[r2SCAN] SrCaPb2S4 (#99): heat of formation = -1.5 eV atom⁻¹
[r2SCAN+rVV10] BaS3 (P21212): heat of formation = -1.3 eV atom⁻¹